First-principles data

Crystal  Symmetry  Functional  Formation energy from the elements [eV per atom]
SrMg3ZnTe5  P213  r2SCAN+rVV10  -1.06